Crystal & Symmetry & Functional & Remark & K/μ & Longitudinal sound velocity [km s⁻¹] & Sound velocity v$_{T}$ (shear mode) [km s⁻¹] & Mean sound speed [km s⁻¹] & Debye characteristic temperature [K] & Glass limit of κ$_{lat}$ [W/(m K)] \\
\hline
C$_{12}$H$_{9}$Cl$_{2}$N$_{5}$OZn$_{2}$ & #15 & r2SCAN+rVV10 & - & 2.70 & 4.01 & 1.99 & 2.24 & 296 & 0.88 \\
ordered GeSe$_{0.75}$S$_{0.25}$ & #2 & r2SCAN+rVV10 & - & 1.41 & 3.37 & 2.03 & 2.25 & 235 & 0.51 \\
Hf$_{3}$Nb$_{3}$Sn$_{2}$ & #155 & r2SCAN & metallic, and in good metals electrons carry most of the heat & 7.04 & 3.86 & 1.33 & 1.52 & 166 & 0.49 \\
AgBiIn4S8 & R3m & r2SCAN & - & 3.44 & 4.27 & 1.95 & 2.20 & 227 & 0.55 \\
BaPdF$_{5}$ & #2 & r2SCAN & - & 2.49 & 3.51 & 1.80 & 2.01 & 244 & 0.66 \\
MoBr$_{3}$ & #193 & r2SCAN+U+rVV10 & - & 2.30 & 2.19 & 1.15 & 1.29 & 123 & 0.26 \\
AgIn$_{3}$As$_{2}$Te$_{2}$ & #115 & r2SCAN+rVV10 & - & 2.74 & 3.63 & 1.80 & 2.02 & 192 & 0.41 \\
Ba$_{4}$SrAl$_{5}$Sn & #187 & r2SCAN & metallic, and in good metals electrons carry most of the heat & 1.44 & 3.89 & 2.34 & 2.59 & 243 & 0.48 \\
Hf$_{3}$Ge & #86 & r2SCAN & metallic, and in good metals electrons carry most of the heat & 1.89 & 4.22 & 2.35 & 2.62 & 286 & 0.67 \\
La$_{2}$CoCuC & #123 & r2SCAN & metallic, and in good metals electrons carry most of the heat & 2.20 & 4.52 & 2.40 & 2.69 & 292 & 0.69 \\
NbNiRuIr & Pmmm & r2SCAN & metallic, and in good metals electrons carry most of the heat & 1.88 & 6.03 & 3.37 & 3.75 & 465 & 1.2 \\
Cs3PtO2 & Pnnm & r2SCAN+rVV10 & - & 2.34 & 2.60 & 1.36 & 1.52 & 149 & 0.32 \\
HgBeSe2 & Pna21 & r2SCAN & - & 2.19 & 3.86 & 2.06 & 2.30 & 243 & 0.56 \\
Ba$_{2}$GdInSe$_{5}$ & #36 & r2SCAN+rVV10 & - & 1.77 & 3.48 & 1.98 & 2.20 & 211 & 0.43 \\
Fe3Co3Ni2 & Immm & r2SCAN & metallic, and in good metals electrons carry most of the heat & 2.25 & 6.11 & 3.23 & 3.61 & 480 & 1.4 \\
La$_{2}$AgIn & #225 & r2SCAN & metallic, and in good metals electrons carry most of the heat & 3.25 & 3.17 & 1.48 & 1.67 & 160 & 0.35 \\